Computed values

Within optB88-vdW, BiSnGa (space group #107) (+1% biaxial strain parallel to (100)) is found to have a density of states within about 0.2 eV of the Fermi energy of 0.527 states/eV per atom and an average v$_{F}$ of 10.54 10⁵ m/s.
Within PBEsol+DMFT, FeSO4 (space group C2/c) (on the lattice of CuSO4) is found to have a highest long-lived on-site d-electron moment in the paramagnetic (PM) phase of 3.870 μ_B and a max. instantaneous d moment of 3.887 μ_B.
Within DD-r2SCANH, RhLiCs$_{2}$F$_{6}$ (space group #164) (ε = +2% along [11$\bar{2}$0], all other strain components zero) is found to have a calculated E$_{gap}$ of 7.9 eV.
Within LMBJ, K2MgCl2I2 (space group I4/mmm) (at 0.5 GPa) is found to have a calculated E$_{gap}$ of 5.2 eV.
Within MS-PBEl, MoV$_{2}$TiO$_{6}$ (space group #146) (remark: doubtful: it includes the strain energy of another functional's geometry) is found to have an E$_{f}$ of -2.3 eV/atom.
C$_{6}$H$_{6}$Se$_{4}$ (space group #4) (P = 1.5 GPa) was studied in r2SCAN+D3(BJ) (remark: doubtful), where its directionally averaged hole effective mass (harmonic mean) equals 1.465 mₑ.
Within PBEsol+SOC, CuKSe (space group #129) is found to have a calculated minimum direct energy gap of 0.169 eV.
Within DFT-r2SCAN, MoWSi4 (space group P4/nmm) (+2% biaxial strain in the (001) plane) is found to have a V/N of 14 Å^3/atom.
U2Rh2Ga (space group P4/mbm) was studied in DFT-HSE06, where its magnetic moment per atom equals 0.8 μB/atom.
Au$_{3}$Cr (space group #139) was studied in DFT-PBEsol, where its lattice parameter a equals 4.052 angstrom, its lattice parameter c equals 15.98 angstrom, its D$_{calc}$ equals 16.28 g cm⁻³ and its avg. NN distance r$_{NN}$ equals 2.832 angstrom.
Co$_{3}$MoSi$_{5}$ (space group #119) was studied in DFT-PBEsol, where its density of states within about 0.2 eV of the Fermi energy equals 0.313 states/eV per atom, its G$_{Hill}$ equals 86.07 GPa, its VRH Young's modulus equals 226.1 GPa, its elastic stiffness coefficient c$_{11}$ equals 331.9 GPa, its elastic stiffness coefficient c$_{12}$ equals 125.7 GPa and its elastic stiffness coefficient c$_{13}$ equals 151.7 GPa.
Within r2SCAN+SOC, W$_{2}$Ta$_{5}$ (space group #12) (-1% biaxial strain parallel to (001)) is found to have a calculated E$_{gap}$ of 0.0 eV.
Within HSE12, TaSn$_{2}$MnO$_{8}$ (space group #44) is found to have a magnetic moment per atom of 0.3 μB/atom.
GeSnO3 (space group R3m) was studied in QSGW, where its calculated E$_{gap}$ equals 3.2 eV.
Within SOGGA, LaMg$_{2}$Eu (space group #225) is found to have a magnetic moment per atom of 1.8 μB/atom.
AgRbC$_{2}$ (space group #131) (in the CsAgC$_{2}$ lattice) was studied in DFT-PBEsol, where its strong optical absorption onset E$_{onset}$ at 10 μm⁻¹ equals 2.973 eV, its reflectance at 589 nm equals 11.94 %, its n(589 nm) equals 2.056, its k at 589 nm equals 0.000, its n(193 nm) equals 1.560 and its k at 193 nm equals 0.688.